1. In2Al2N3Sb in C2: GGA-PBEsol bulk modulus 111 GPa
2. Sr2PI in P-3m1: PET-OMat-S (machine-learned potential) bulk modulus 26 GPa